{"compound": "GaInPAs", "space_group": "P-4m2", "system": "germanium-on-phosphorus substitution (next to 4 In), 1 in every 8 substituted", "method": "r2SCAN+D3(BJ)-ATM", "substitution energy [eV]": 1.49}
{"compound": "ZrHf4S9Se", "space_group": "P3m1", "system": "neutral hafnium vacancy defect (site 2 of 4), supercell size: 60 atoms, reference: pure elements", "method": "PET-OMat-S+D3(BJ) (machine-learned potential)", "remark": "doubtful: the cell, or its vacuum, may be too small for this result", "ΔEf [eV]": 6.38}
{"compound": "InAuMg", "space_group": "P-62m", "system": "neutral gold-on-magnesium antisite defect, simulation box of 27 atoms", "method": "r²SCAN", "electronic DOS in a window of about ±0.4 eV centered on the Fermi energy [states/eV per atom]": 0.295}
{"compound": "RhCu5Al6", "space_group": "Cmmm", "system": "(010) surface, 6.3 Å film", "method": "r²SCAN", "remark": "doubtful", "vacuum work function [eV]": 4.67}
{"compound": "FeRaLiF6", "space_group": "P312", "system": "neutral native radium interstitial, simulation box of 27 atoms", "method": "PBEsol", "calculated width of the largest electronic gap close to EF [eV]": 1.840, "calculated energy separation between the highest filled and lowest empty states [eV]": 0.000}
{"compound": "Mo2CSi", "space_group": "P-6m2", "system": "(11-20) surface, 7.4 Å film", "method": "PBEsol", "vacuum work function [eV]": 4.25}
{"compound": "Al4LuLa3O12", "space_group": "Im-3m", "method": "r²SCAN", "remark": "doubtful", "reciprocal of the direction-averaged inverse hole effective mass [m0]": 0.870}
{"compound": "HfZrSn2S8", "space_group": "P2/m", "system": "neutral Sn vacancy (site 2 of 2), 24-atom cell", "method": "r2SCAN+D3(BJ)", "net magnetic moment of the simulation cell (spin only) [μ_B]": 0.000, "maximum local spin moment [μ_B]": 0.000}